Relaxed structures from a DFT study of these cases:
- an O vacancy with added F near the interface of monoclinic HfO2(001) on amorphous SiO2
- an O vacancy near the interface of monoclinic HfO2(001) on amorphous SiO2

They can include metastable forms and reference structures, such as a clean host or a free molecule. Learned potentials proposed many of the starting structures, and made any amorphous part.

A periodic cell (FHf50O177Si39, charge +1), relaxed in HSE06:
267
Lattice="11.4649 0 0 0.1224 11.5557 0 0 0 26.6217" pbc="T T T"
O 10.505 1.836 0.116
O 0.514 4.092 0.06
O 2.889 8.659 0.092
O 7.932 8.83 0.087
O 3.458 11.345 0.092
O 1.204 6.74 0.217
O 6.168 4.169 0.321
O 2.792 2.318 0.509
O 9.582 5.312 0.475
O 0.588 9.305 0.514
O 7.458 0.258 0.626
O 5.472 7.02 0.732
Hf 5.692 11.408 0.663
Hf 3.566 6.788 0.912
Hf 9.996 9.01 0.962
Hf 0.791 2.234 1.225
Hf 7.765 4.484 1.269
Hf 9.128 0.786 1.412
Hf 4.728 3.202 1.39
Hf 0.118 5.591 1.576
Hf 2.405 10.104 1.554
Hf 6.819 8 1.672
O 1.196 0.317 1.785
O 8.309 2.678 1.831
O 3.614 4.92 1.756
O 5.841 9.733 1.882
O 10.619 7.349 2.005
O 5.461 1.451 2.362
O 10.126 10.685 2.409
O 0.897 3.778 2.543
O 7.735 6.168 2.477
O 3.274 8.343 2.566
O 10.822 1.742 2.744
O 8.611 8.666 2.716
O 6.295 4.014 2.838
O 1.636 6.257 2.844
O 3.845 10.955 2.794
O 3.529 2.853 3.218
O 10.294 5.101 3.204
O 8.14 0.549 3.291
O 1.241 9.73 3.27
O 5.873 7.575 3.483
Hf 7.142 2.282 3.688
Hf 2.608 4.617 3.692
Hf 9.482 6.959 3.706
Hf 4.824 9.339 3.743
Hf 0.327 11.548 3.654
Hf 3.963 1.054 4.022
Hf 1.757 7.924 4.128
Hf 8.66 10.293 4.1
Hf 10.849 3.351 4.153
Hf 6.304 5.688 4.176
O 1.929 0.782 4.413
O 8.849 3.032 4.52
O 4.31 5.386 4.487
O 6.647 10.018 4.46
O 11.214 7.534 4.585
O 5.852 1.307 5.037
O 1.292 3.634 5.1
O 8.207 5.925 5.128
O 10.538 10.542 5.06
O 3.631 8.24 5.163
O 11.143 1.459 5.342
O 6.598 3.77 5.39
O 2.058 6.07 5.433
O 8.944 8.375 5.377
O 4.369 10.707 5.356
O 3.586 2.044 5.894
O 1.352 8.969 5.918
O 8.271 11.289 5.931
O 10.489 4.397 5.958
O 5.949 6.586 6.056
Hf 1.587 1.726 6.273
Hf 8.473 4.053 6.346
Hf 10.846 8.612 6.344
Hf 6.274 10.946 6.29
Hf 3.923 6.351 6.377
Hf 9.892 0.407 6.715
Hf 5.314 2.737 6.705
Hf 3.096 9.642 6.744
Hf 0.76 5.063 6.791
Hf 7.697 7.338 6.794
O 8.967 2.232 7.139
O 4.355 4.518 7.143
O 6.7 9.108 7.107
O 2.129 11.434 7.051
O 11.343 6.871 7.293
O 6.199 1.036 7.662
O 1.629 3.347 7.704
O 10.87 10.265 7.667
O 8.563 5.644 7.794
O 3.988 7.951 7.778
O 4.776 10.505 7.939
O 0.093 1.272 7.952
O 7.003 3.615 7.99
O 9.348 8.183 8.034
O 2.444 5.897 8.061
O 8.829 0.077 8.532
O 4.26 2.406 8.525
O 1.977 9.273 8.515
O 11.145 4.7 8.643
O 6.651 7.025 8.69
Hf 7.901 1.856 8.891
Hf 3.313 4.178 8.948
Hf 5.663 8.796 8.937
Hf 1.068 11.091 8.871
Hf 10.243 6.523 9.095
Hf 4.697 0.58 9.275
Hf 0.135 2.867 9.352
Hf 7.082 5.194 9.429
Hf 9.38 9.809 9.377
Hf 2.46 7.537 9.456
O 2.702 0.209 9.669
O 7.38 9.562 9.716
O 9.62 2.429 9.874
O 5.054 4.879 9.871
O 0.526 7.049 10.05
O 11.267 10.118 10.248
O 6.569 0.84 10.264
O 2.023 3.117 10.275
O 8.946 5.408 10.44
O 4.406 7.702 10.412
O 0.454 0.972 10.55
O 7.322 3.291 10.517
O 5.129 10.209 10.529
O 2.769 5.579 10.69
O 9.677 7.964 10.703
O 4.298 1.612 11.063
O 2.139 8.757 11.129
O 8.964 10.953 11.157
O 11.259 3.783 11.267
Hf 2.318 1.142 11.502
O 6.68 6.088 11.486
Hf 9.208 3.622 11.585
Hf 4.687 5.924 11.622
Hf 7.055 10.472 11.598
Hf 6.107 2.218 11.776
Hf 0.145 8.318 11.791
Hf 10.613 0.006 11.852
Hf 3.875 9.432 11.918
Hf 1.586 4.437 11.965
Hf 8.388 7.027 12.283
O 7.485 8.744 12.326
O 3.006 11.086 12.35
O 4.929 3.861 12.531
O 9.605 1.667 12.834
O 2.506 2.817 12.849
O 11.017 9.89 12.776
O 7.177 0.709 12.894
O 7.575 3.111 13.011
O 9.41 4.875 13.111
O 10.417 7.081 13.079
O 4.136 7.727 13.097
O 5.471 10.508 13.117
O 0.673 0.648 13.182
O 3.168 5.493 13.247
O 1.433 7.537 13.262
O 0.562 5.004 13.511
O 4.757 1.578 13.583
Si 3.957 3.031 13.551
Si 8.205 1.762 13.658
Si 2.82 6.99 13.721
Si 10.612 5.638 13.879
O 7.994 6.853 14.249
Si 5.05 0.062 14.253
O 1.722 9.888 14.371
Si 0.847 11.302 14.511
O 3.738 3.439 15.056
O 3.952 11.063 15.113
O 10.862 10.923 15.174
O 8.134 1.829 15.282
O 6.107 0.391 15.413
O 2.758 7.446 15.444
O 10.529 5.463 15.493
O 9.123 8.863 15.522
Si 1.753 8.901 15.64
O 1.537 0.528 15.704
Si 8.162 7.545 15.668
O 0.24 8.55 15.984
Si 10.443 9.609 16.038
Si 6.812 1.575 16.242
O 6.715 7.959 16.245
Si 2.93 11.291 16.324
O 5.925 2.966 16.401
Si 4.493 3.773 16.433
O 4.454 5.428 16.401
O 2.47 9.78 16.802
O 8.739 6.593 16.873
Si 3.602 6.712 16.877
Si 10.114 5.771 17.027
O 4.471 7.94 17.402
O 3.491 0.584 17.497
O 10.225 10.078 17.545
O 3.542 3.247 17.61
Si 6.034 8.393 17.623
O 7.1 0.943 17.702
O 11.247 6.709 17.701
O 2.38 6.328 17.816
O 6.378 9.95 17.809
O 10.009 4.526 18.096
Si 3.128 1.894 18.392
O 1.555 1.835 18.698
Si 1.015 6.469 18.699
Si 7.014 11.178 18.66
F 5.173 5.394 18.928
O 6.48 7.621 18.976
Si 10.066 10.604 19.049
O 10.824 0.385 19.237
O 8.474 10.837 19.295
O 0.673 5.129 19.532
Si 10.712 4.334 19.582
O 4.031 1.848 19.709
O 1.198 7.728 19.655
Si 0.407 1.478 19.788
Si 6.081 6.325 19.833
O 5.903 11.403 19.805
O 11.001 2.812 19.984
O 10.693 9.491 20.047
O 7.379 5.485 20.214
Si 0.676 8.95 20.546
O 1.823 10.1 20.458
Si 4.831 0.826 20.666
O 9.791 4.899 20.789
O 1.158 0.975 21.147
O 5.21 6.665 21.151
Si 8.335 5.059 21.449
O 3.668 0.032 21.503
O 5.902 1.677 21.511
Si 2.196 11.239 21.563
O 5.194 4.132 21.919
O 7.745 3.658 22.078
O 0.544 8.487 22.088
Si 6.272 2.999 22.342
Si 4.968 5.662 22.406
O 8.329 6.272 22.543
O 3.519 5.788 23.049
O 1.727 10.627 23.01
Si 0.762 9.355 23.431
O 6.014 5.941 23.6
Si 7.419 6.664 23.847
O 6.091 2.499 23.881
O 10.798 9.835 23.98
O 7.131 8.21 24.189
O 10.137 0.714 24.345
O 11.234 2.995 24.423
O 1.737 4.647 24.386
Si 3.24 5.176 24.532
O 8.292 10.431 24.498
O 3.55 1.461 24.585
O 1.358 8.424 24.604
O 10.744 5.519 24.747
Si 9.814 10.782 24.815
Si 4.84 2.45 24.888
O 4.197 3.919 24.91
Si 0.343 4.363 25.069
O 8.163 6.04 25.144
Si 11.102 1.625 25.215
Si 7.281 9.42 25.273
O 1.143 1.097 25.676
O 3.47 6.246 25.661
Si 9.665 6.217 25.721
O 5.951 10.203 25.7
Si 2.782 1.118 25.975
O 10.134 7.714 26.003
Si 1.392 8.221 26.199
O 5.231 1.846 26.361
O 9.972 10.77 26.433

A periodic cell (FHf50O177Si39, charge +1), relaxed in HSE06:
267
Lattice="11.4649 0 0 0.1224 11.5557 0 0 0 26.6217" pbc="T T T"
O 10.495 1.824 0.113
O 0.512 4.08 0.058
O 2.875 8.644 0.091
O 7.932 8.83 0.096
O 3.453 11.328 0.094
O 1.175 6.733 0.208
O 6.165 4.16 0.314
O 2.778 2.306 0.509
O 9.619 5.304 0.511
O 0.586 9.308 0.515
O 7.453 0.255 0.622
O 5.45 7.024 0.749
Hf 5.684 11.409 0.694
Hf 3.544 6.788 0.956
Hf 9.996 9.016 0.977
Hf 0.782 2.232 1.23
Hf 7.761 4.484 1.265
Hf 9.119 0.788 1.414
Hf 4.732 3.199 1.402
Hf 0.126 5.588 1.59
Hf 2.406 10.101 1.555
Hf 6.818 7.989 1.678
O 1.198 0.318 1.782
O 8.312 2.681 1.825
O 3.62 4.907 1.761
O 5.856 9.731 1.89
O 10.624 7.351 2.003
O 5.47 1.449 2.364
O 10.126 10.689 2.399
O 0.907 3.777 2.547
O 7.74 6.167 2.469
O 3.285 8.355 2.566
O 10.822 1.744 2.744
O 8.614 8.667 2.717
O 6.301 4.015 2.833
O 1.675 6.27 2.82
O 3.86 10.963 2.782
O 3.544 2.854 3.228
O 10.318 5.113 3.223
O 8.141 0.554 3.288
O 1.25 9.738 3.27
O 5.882 7.579 3.488
Hf 0.216 0 3.657
Hf 7.148 2.288 3.697
Hf 2.62 4.619 3.699
Hf 9.492 6.969 3.712
Hf 4.837 9.349 3.749
Hf 3.97 1.054 4.034
Hf 1.769 7.932 4.132
Hf 8.665 10.298 4.103
Hf 10.859 3.353 4.161
Hf 6.314 5.69 4.181
O 1.938 0.787 4.415
O 8.857 3.037 4.514
O 4.321 5.388 4.485
O 6.655 10.026 4.464
O 11.226 7.558 4.566
O 5.861 1.316 5.039
O 10.546 10.555 5.048
O 1.307 3.639 5.105
O 8.217 5.933 5.121
O 3.644 8.252 5.16
O 11.156 1.469 5.34
O 6.607 3.779 5.391
O 2.068 6.078 5.414
O 8.955 8.386 5.373
O 4.38 10.723 5.35
O 3.597 2.049 5.904
O 1.365 8.975 5.917
O 8.282 11.301 5.926
O 10.5 4.388 5.957
O 5.957 6.598 6.051
Hf 1.597 1.74 6.286
Hf 8.485 4.058 6.348
Hf 10.856 8.623 6.341
Hf 6.285 10.964 6.296
Hf 3.93 6.36 6.376
Hf 9.906 0.421 6.712
Hf 5.319 2.753 6.72
Hf 3.109 9.658 6.744
Hf 0.775 5.068 6.788
Hf 7.702 7.351 6.792
O 2.144 11.449 7.049
O 8.974 2.238 7.136
O 4.369 4.535 7.146
O 6.721 9.127 7.109
O 11.319 6.859 7.238
O 10.88 10.281 7.646
O 6.21 1.052 7.662
O 1.653 3.357 7.718
O 8.573 5.657 7.774
O 4.002 7.962 7.769
O 4.789 10.521 7.935
O 0.108 1.29 7.952
O 7.024 3.626 7.995
O 2.451 5.919 8.04
O 9.358 8.193 8.035
O 8.827 0.082 8.52
O 4.281 2.431 8.544
O 2.008 9.301 8.505
O 11.157 4.708 8.62
O 6.666 7.035 8.679
Hf 7.914 1.872 8.9
Hf 5.671 8.808 8.938
Hf 1.093 11.113 8.874
Hf 3.325 4.208 8.971
Hf 10.238 6.513 9.064
Hf 4.707 0.596 9.289
Hf 0.164 2.894 9.373
Hf 7.103 5.207 9.431
Hf 2.491 7.557 9.448
Hf 9.379 9.834 9.355
O 2.713 0.249 9.68
O 7.396 9.53 9.737
O 9.643 2.439 9.872
O 5.097 4.896 9.863
O 0.531 7.106 9.927
O 11.257 10.132 10.204
O 6.592 0.844 10.257
O 2.026 3.179 10.314
O 8.962 5.386 10.404
O 4.425 7.737 10.393
O 0.472 0.993 10.549
O 7.342 3.293 10.532
O 5.145 10.229 10.517
O 2.832 5.603 10.636
O 9.696 7.914 10.737
O 4.324 1.619 11.081
O 2.113 8.844 11.104
O 8.973 10.95 11.14
O 11.258 3.877 11.254
Hf 2.326 1.21 11.529
O 6.718 6.127 11.514
Hf 9.223 3.628 11.579
Hf 4.715 5.933 11.613
Hf 7.069 10.452 11.605
Hf 0.12 8.261 11.706
Hf 6.138 2.203 11.79
Hf 10.758 11.535 11.824
Hf 3.85 9.475 11.895
Hf 1.561 4.591 12.023
Hf 8.422 7.029 12.363
O 7.537 8.756 12.39
O 3.03 11.148 12.369
O 5.018 3.86 12.488
O 1.464 6.89 12.582
O 11.03 9.847 12.717
O 9.642 1.649 12.793
O 7.205 0.673 12.884
O 2.546 2.895 12.86
O 7.62 3.073 13.043
O 4.006 7.728 13.012
O 9.357 4.942 13.084
O 5.464 10.509 13.09
O 0.69 0.652 13.156
O 10.488 7.075 13.18
O 3.295 5.4 13.267
Si 4.006 3.116 13.535
O 4.781 1.61 13.628
Si 8.255 1.705 13.635
Si 2.722 6.889 13.584
O 0.486 4.785 13.654
Si 10.596 5.581 13.922
Si 5.036 0.054 14.232
O 1.605 9.806 14.272
O 8.082 6.907 14.366
Si 0.82 11.265 14.455
O 3.928 3.568 15.051
O 2.322 7.389 15.085
O 3.937 11.045 15.088
O 10.786 11.003 15.069
O 8.211 1.677 15.263
O 6.139 0.244 15.393
O 10.417 5.371 15.529
Si 1.616 8.785 15.535
O 8.965 9.091 15.58
O 1.507 0.384 15.714
Si 8.254 7.633 15.762
O 11.539 8.631 15.973
Si 10.359 9.759 16.016
Si 6.913 1.372 16.222
Si 2.895 11.11 16.296
O 6.783 7.809 16.426
O 6.019 2.728 16.451
Si 4.622 3.538 16.48
O 2.468 9.576 16.681
O 4.827 5.124 16.85
O 9.049 6.873 16.991
Si 10.274 5.825 17.06
O 3.534 2.959 17.505
O 10.233 10.306 17.515
O 3.394 0.31 17.572
O 0.194 6.519 17.557
O 7.231 0.779 17.694
O 4.594 7.711 17.684
Si 4.142 6.192 17.799
Si 6.118 8.338 17.759
O 6.346 9.905 17.872
O 10.032 4.669 18.216
O 2.652 5.969 18.22
Si 3.069 1.679 18.369
O 1.5 1.728 18.703
Si 7.054 11.101 18.719
Si 1.179 6.364 18.807
Si 10.074 10.583 19.078
F 5.011 5.695 19.237
O 6.644 7.694 19.18
O 10.749 0.372 19.448
O 8.475 10.688 19.385
O 1.334 7.721 19.63
O 3.982 1.734 19.683
Si 10.71 4.364 19.686
O 0.649 5.176 19.749
Si 0.39 1.464 19.857
O 10.753 9.381 19.931
O 5.951 11.388 19.857
O 11.017 2.827 20.007
Si 6.232 6.51 20.138
O 7.353 5.421 20.308
Si 0.733 8.924 20.51
O 1.828 10.124 20.454
Si 4.82 0.786 20.678
O 9.773 4.866 20.91
O 1.196 0.998 21.201
O 5.364 6.809 21.435
O 5.841 1.724 21.491
O 3.809 11.543 21.544
Si 8.328 4.997 21.566
Si 2.204 11.233 21.592
O 5.234 4.206 21.953
O 7.742 3.593 22.148
O 0.565 8.471 22.054
Si 6.239 2.994 22.375
Si 4.998 5.681 22.58
O 8.249 6.226 22.63
O 1.723 10.6 23.019
O 3.511 5.811 23.101
Si 0.749 9.328 23.417
O 5.997 5.866 23.818
O 6.046 2.475 23.893
O 10.773 9.809 23.934
Si 7.39 6.638 23.974
O 7.099 8.191 24.231
O 10.135 0.69 24.331
O 11.216 2.976 24.424
O 1.698 4.646 24.368
O 8.28 10.409 24.487
O 3.527 1.435 24.592
Si 3.195 5.164 24.574
O 1.335 8.406 24.6
O 10.711 5.497 24.75
Si 9.807 10.757 24.799
Si 4.801 2.43 24.909
O 4.153 3.898 24.903
Si 0.316 4.345 25.074
Si 11.089 1.601 25.216
O 8.16 6.036 25.252
Si 7.269 9.426 25.297
O 1.129 1.072 25.672
O 3.439 6.217 25.706
O 5.941 10.21 25.714
Si 9.687 6.217 25.767
Si 2.762 1.097 25.986
O 10.143 7.721 26.002
Si 1.377 8.215 26.2
O 5.211 1.839 26.373
O 9.971 10.75 26.412

A periodic cell (FHf50O177Si39, net moment 1 μB), relaxed in HSE06:
267
Lattice="11.4649 0 0 0.1224 11.5557 0 0 0 26.6217" pbc="T T T"
O 0.575 4.082 0.048
O 10.519 1.843 0.099
O 2.903 8.652 0.087
O 7.97 8.852 0.124
O 3.479 11.323 0.092
O 1.22 6.733 0.219
O 6.139 4.149 0.3
O 2.797 2.294 0.508
O 0.607 9.302 0.506
O 7.474 0.278 0.596
O 9.678 5.266 0.574
Hf 5.712 11.41 0.652
O 5.491 7.019 0.753
Hf 3.58 6.785 0.923
Hf 10.019 9.015 0.977
Hf 0.801 2.235 1.222
Hf 7.746 4.5 1.232
Hf 9.137 0.802 1.4
Hf 4.721 3.19 1.378
Hf 0.155 5.586 1.593
Hf 2.423 10.101 1.554
Hf 6.84 8.007 1.685
O 1.212 0.319 1.781
O 8.315 2.7 1.803
O 3.619 4.912 1.75
O 5.862 9.746 1.881
O 10.653 7.357 2.011
O 5.475 1.452 2.345
O 10.138 10.7 2.397
O 0.922 3.775 2.545
O 7.759 6.172 2.461
O 3.298 8.357 2.562
O 10.833 1.75 2.736
O 8.636 8.673 2.723
O 6.312 4.03 2.818
O 1.683 6.271 2.842
O 3.856 10.963 2.795
O 3.552 2.859 3.223
O 8.15 0.566 3.271
O 10.359 5.129 3.251
O 1.257 9.741 3.266
O 5.902 7.591 3.49
Hf 0.227 0.005 3.652
Hf 7.155 2.302 3.676
Hf 2.634 4.625 3.698
Hf 9.512 6.973 3.712
Hf 4.846 9.357 3.745
Hf 3.979 1.06 4.027
Hf 1.78 7.937 4.131
Hf 8.677 10.311 4.095
Hf 10.87 3.358 4.16
Hf 6.329 5.696 4.173
O 1.945 0.796 4.414
O 8.864 3.045 4.505
O 4.333 5.399 4.477
O 6.666 10.04 4.454
O 11.238 7.571 4.571
O 5.871 1.328 5.026
O 10.554 10.564 5.045
O 1.318 3.647 5.105
O 8.229 5.939 5.117
O 3.653 8.261 5.156
O 11.165 1.474 5.34
O 6.614 3.788 5.382
O 2.079 6.084 5.42
O 8.965 8.394 5.372
O 4.391 10.73 5.35
O 3.606 2.053 5.9
O 1.374 8.982 5.919
O 8.291 11.312 5.918
O 10.508 4.382 5.965
O 5.968 6.601 6.047
Hf 1.605 1.747 6.286
Hf 8.491 4.063 6.344
Hf 10.863 8.631 6.342
Hf 6.293 10.972 6.291
Hf 3.94 6.366 6.374
Hf 9.913 0.429 6.712
Hf 5.326 2.762 6.715
Hf 3.115 9.666 6.743
Hf 0.782 5.073 6.79
Hf 7.709 7.358 6.788
O 2.147 11.457 7.047
O 8.977 2.244 7.134
O 4.37 4.54 7.138
O 6.722 9.134 7.098
O 11.321 6.862 7.234
O 10.885 10.289 7.644
O 6.213 1.059 7.654
O 1.659 3.361 7.72
O 8.579 5.662 7.77
O 4.006 7.968 7.761
O 4.793 10.529 7.932
O 0.111 1.297 7.956
O 7.029 3.631 7.991
O 2.456 5.924 8.039
O 9.362 8.201 8.031
O 8.829 0.089 8.515
O 4.288 2.44 8.541
O 2.018 9.313 8.508
O 11.166 4.715 8.625
O 6.674 7.045 8.674
Hf 7.916 1.879 8.901
Hf 5.673 8.815 8.935
Hf 1.097 11.123 8.88
Hf 3.325 4.214 8.971
Hf 10.237 6.519 9.064
Hf 4.703 0.605 9.286
Hf 0.164 2.9 9.382
Hf 7.107 5.215 9.431
Hf 2.492 7.562 9.449
Hf 9.381 9.841 9.357
O 2.709 0.273 9.676
O 7.393 9.549 9.725
O 5.099 4.905 9.846
O 9.642 2.445 9.873
O 0.53 7.115 9.918
O 11.258 10.149 10.2
O 6.587 0.855 10.251
O 2.028 3.187 10.321
O 8.968 5.388 10.402
O 4.426 7.747 10.381
O 7.341 3.3 10.533
O 5.138 10.236 10.511
O 0.474 1.006 10.564
O 2.833 5.606 10.629
O 9.698 7.924 10.724
O 4.321 1.62 11.08
O 2.108 8.839 11.106
O 8.968 10.963 11.135
O 11.255 3.872 11.263
Hf 2.328 1.228 11.544
O 6.716 6.129 11.491
Hf 9.218 3.63 11.593
Hf 4.712 5.932 11.606
Hf 7.061 10.468 11.601
Hf 0.113 8.255 11.708
Hf 6.129 2.211 11.795
Hf 10.754 11.544 11.832
Hf 3.848 9.477 11.894
Hf 1.553 4.597 12.039
O 3.003 11.144 12.346
Hf 8.405 7.032 12.366
O 7.524 8.766 12.366
O 5.017 3.875 12.466
O 1.458 6.863 12.556
O 11.007 9.841 12.702
O 9.627 1.655 12.802
O 7.196 0.68 12.878
O 2.555 2.909 12.888
O 7.609 3.078 13.048
O 4.001 7.711 12.983
O 9.354 4.942 13.093
O 5.441 10.533 13.077
O 0.664 0.639 13.184
O 3.291 5.388 13.25
O 10.471 7.077 13.183
O 4.774 1.638 13.63
Si 8.238 1.709 13.649
Si 4.019 3.166 13.563
Si 2.717 6.877 13.566
O 0.471 4.79 13.665
Si 10.582 5.589 13.948
Si 5.011 0.073 14.232
O 7.994 6.894 14.324
O 1.584 9.787 14.256
Si 0.783 11.233 14.473
O 2.304 7.37 15.046
O 4.039 3.668 15.058
O 10.744 10.945 15.066
O 3.889 11.075 15.057
O 8.18 1.672 15.272
O 6.116 0.238 15.384
Si 1.606 8.754 15.517
O 10.4 5.402 15.552
O 8.941 9.004 15.584
O 1.46 0.337 15.744
Si 8.114 7.599 15.746
O 11.529 8.582 15.935
Si 10.329 9.685 16.01
Si 6.885 1.352 16.246
O 6.637 7.872 16.331
Si 2.874 11.075 16.294
O 5.996 2.693 16.513
Si 4.618 3.556 16.551
O 2.465 9.536 16.653
O 8.815 6.743 16.958
O 4.807 5.071 17.072
Si 10.116 5.804 17.092
O 3.446 2.864 17.409
O 10.223 10.22 17.512
O 3.382 0.236 17.58
O 7.221 0.7 17.683
O 11.366 6.642 17.681
O 4.512 7.641 17.752
Si 6.015 8.265 17.754
O 2.426 6.052 17.889
O 6.234 9.855 17.886
Si 4.022 6.127 18.017
O 9.944 4.601 18.212
Si 3.036 1.624 18.34
O 1.468 1.629 18.681
Si 1.083 6.358 18.73
Si 7.005 11.021 18.703
O 6.689 7.597 19.054
Si 10.035 10.502 19.073
O 10.7 0.301 19.438
O 8.433 10.588 19.356
F 4.352 5.662 19.486
O 3.966 1.718 19.64
O 0.643 5.092 19.631
Si 10.69 4.306 19.658
O 1.309 7.644 19.663
Si 0.348 1.394 19.829
O 10.729 9.319 19.941
O 5.948 11.378 19.867
O 10.983 2.759 19.954
O 1.805 10.07 20.448
O 7.476 5.649 20.504
Si 0.714 8.864 20.511
Si 6.825 7.142 20.587
Si 4.803 0.787 20.653
O 9.847 4.793 20.954
O 1.149 0.943 21.184
O 5.799 1.734 21.481
O 5.44 6.946 21.457
O 3.783 11.537 21.511
Si 8.412 4.987 21.64
Si 2.188 11.197 21.564
O 5.25 4.239 21.901
O 7.755 3.564 22.115
O 0.545 8.444 22.068
Si 6.231 3.025 22.325
Si 5.064 5.744 22.475
O 8.455 6.081 22.866
O 1.736 10.572 23.009
O 3.584 5.846 23.064
Si 0.763 9.308 23.414
O 6.049 5.817 23.771
O 6.033 2.506 23.857
O 10.805 9.808 23.964
Si 7.437 6.544 24.062
O 10.154 0.699 24.335
O 1.707 4.765 24.341
O 7.179 8.115 24.294
O 11.316 2.968 24.411
Si 3.24 5.208 24.518
O 8.309 10.39 24.488
O 3.527 1.429 24.575
O 1.353 8.386 24.599
O 10.681 5.45 24.785
Si 9.83 10.763 24.803
Si 4.797 2.443 24.873
O 4.115 3.893 24.902
Si 0.363 4.359 25.064
Si 11.127 1.604 25.207
Si 7.312 9.394 25.299
O 8.113 5.972 25.433
O 1.149 1.047 25.686
O 3.497 6.241 25.677
O 5.976 10.178 25.703
Si 9.687 6.171 25.824
Si 2.785 1.088 25.978
O 10.139 7.681 26.029
Si 1.408 8.211 26.196
O 5.213 1.832 26.339
O 9.992 10.762 26.42
